| compound | symmetry | system | method | remark | result |
|---|---|---|---|---|---|
| Zn2Au4LaMg | R-3m, rhombohedral | - | OFR2 | - | calculated electronic band gap 0.00 eV |
| Al11Re4 | P-1, triclinic | - | HSE06 hybrid DFT | - | density of electronic states g(E) within roughly 0.4 eV on either side of the Fermi level 0.164 states/eV per atom |
| paraelectric Al2BaO4 | - | P substitutional on O (5-fold site), 1 in 24 | HSE06 hybrid DFT | doubtful: it includes the strain energy of another functional's geometry | substitutional energy 6.86 eV |
| Pt4La | I4/mmm, tetragonal | - | vdW-DF | - | formation energy per atom -0.63 eV/atom |
| Cs2PbSn2Te4 | C2/m | - | r2SCAN+rVV10 | - | orientationally averaged effective hole mass (harmonic average) 0.490 m₀ |
| TiTa2HfSe8 | Cm, monoclinic | nanosheet, 1 layer | r2SCAN+SOC | - | calculated electronic band gap 0.00 eV |
| CsPdBr3 | C2/c | (110) surface, 12.7 Å film | r2SCAN meta-GGA | - | surface energy per unit area 0.12 J/m² |
| Sc2In3AlN6 | P2/m | Pb substituting for In (site 1 of 2), 1 in 6 | BEEF-vdW | - | substitutional energy 1.97 eV |
| CuSrSb | P4/nmm, tetragonal | - | r2SCAN meta-GGA | - | a-axis lattice constant 4.633 Å; c 7.175 Å; density 5.886 g/cm3; average nearest-neighbour interatomic distance 2.899 Å; average distance between Sb and its 4 nearest neighbours 2.757 Å |
| Zn3HgS3Se | R3m, rhombohedral | - | DFT (PBEsol) | - | orientationally averaged effective hole mass (harmonic average) 0.284 m₀; Voigt–Reuss–Hill shear modulus 26.47 GPa; E_VRH 70.43 GPa; elastic tensor component C11 107.2 GPa; elastic tensor component C12 48.64 GPa |
| Y2CSe | P6_3/mmc, hexagonal | Cl substitutional on Se, 1 in 8 | r2SCAN meta-GGA | - | substitutional energy -0.27 eV |
| Zn2CaRb2Se3S | Cm, monoclinic | - | DFT (PBEsol) | - | relative permittivity εr (electronic contribution, averaged over directions) 5.039; directionally averaged long-wavelength refractive index 2.245 |
| Ti2V2C3N | R-3m | - | AM05 | - | density of electronic states g(E) within roughly 0.4 eV on either side of the Fermi level 0.446 states/eV per atom |
| YNi4Zn8 | C2/m | neutral C interstitial, 26-atom cell, from the pure elements | r2SCAN+rVV10 | doubtful: it includes the strain energy of another functional's geometry | energy of formation 2.05 eV |
| RhPoAt | C2/m, monoclinic | nanosheet, 2 layers | HSE06+D3(BJ) | - | valence band maximum below the vacuum level 4.75 eV |
| Ga5PAs2Sb2 | I-4m2 | (100) surface, 8.2 Å film | SOGGA | - | valence band maximum below the vacuum level 4.59 eV |
| PtNi2Cu3Al6 | Fmm2 | Fe substituting for Cu (next to 8 Al, 4 Cu and 2 Ni), 1 in 6 | AM05 | - | density of electronic states g(E) within roughly 0.4 eV on either side of the Fermi level 0.369 states/eV per atom; spin polarisation of the electronic states near the Fermi level -4.60 %; M_tot per cell 0.389 Bohr magnetons; highest spin moment of any atom 0.409 Bohr magnetons |
| KSbSSe | Cm | - | HSE06 hybrid DFT | - | calculated electronic band gap 1.47 eV |
| LaYO3 | P6/mmm | (10-11) surface, 12.1 Å film | HSE06 hybrid DFT | - | average nearest-neighbour interatomic distance 2.261 Å; slab thickness between the outermost nuclei 10.74 Å; closest atom–atom distance 2.157 Å |
| Pt2NiCu9 | P-3m1 | (0001) surface, 6.3 Å film | r2SCAN meta-GGA | - | density of electronic states g(E) within roughly 0.2 eV on either side of the Fermi level 0.479 states/eV per atom |
| Si3C2Ge | Cm | (010) surface, 6.2 Å film | r2SCAN meta-GGA | - | density of electronic states g(E) within roughly 0.2 eV on either side of the Fermi level 0.270 states/eV per atom |
| CuNb2Si2(100) | Immm, orthorhombic | 5.5 Å film | HSE06 hybrid DFT | doubtful: it includes the strain energy of another functional's geometry | surface energy per unit area 2.68 J/m² |
| MAX-phase GaMo2C | - | - | DFT (PBEsol) | - | density of electronic states g(E) within roughly 0.4 eV on either side of the Fermi level 0.574 states/eV per atom |
| CdBeSSe(11-20) | P3m1, trigonal | 9.5 Å film | r2SCAN meta-GGA | - | valence band maximum below the vacuum level 5.65 eV |
| Bi5SbSe3Te6 | Cm | - | HSE12 | - | calculated smallest valence-to-conduction band gap at the same k-point 0.812 eV; orientationally averaged effective hole mass (harmonic average) 0.245 m₀ |
| SnCdGe2O6(001) | C2/c, monoclinic | 10.5 Å film | HSE06 hybrid DFT | - | valence band maximum below the vacuum level 6.19 eV |
| BiCuSeTe | - | nanosheet | HSE12 | - | valence band maximum below the vacuum level 5.50 eV |
| β-ThSi2 | - | neutral Th vacancy, 24-atom cell, Si-rich | r2SCAN+SOC | doubtful: it includes the strain energy of another functional's geometry | energy of formation 2.22 eV |
| AlHgCdCuSe4 | I-4, tetragonal | - | HSE06 hybrid DFT | - | orientationally averaged effective hole mass (harmonic average) 0.318 m₀; formation energy referenced to the I-4 phases of CuHg2AlSe4 and CuCd2AlSe4 0.052 meV per atom |
| GeBi2Se4 | R3m, rhombohedral | nanosheet, 1 layer | rev-vdW-DF2 | - | cleavage energy 0.38 J/m² |
| Co4RuZr5(110) | P4/mmm, tetragonal | 4.5 Å film | r2SCAN+rVV10 | doubtful: it includes the strain energy of another functional's geometry | surface energy per unit area 2.14 J/m² |
| AlFe(001) | Imma, orthorhombic | 12.2 Å film | r2SCAN meta-GGA | - | surface energy per unit area 1.70 J/m² |